Simulation summary

[ωB97M-V/SMD//B3LYP-D4] first transition state for acid hydrolysis with H3O⁺ of the Ge-Se bond between GeH2(OH) and SeGeH3 in a GeSe cluster model, in water, 3 further explicit waters, etchant at 1 mol/L, associative path; at this point: 4 H transfers: bond order (Wiberg) of the Ge–Se linkage to the departing fragment = 0.78, net atomic charge of the germanium centre from intrinsic atomic orbitals = 0.93 e, charge of the departing Se atom in the intrinsic atomic orbital basis = 0.11 e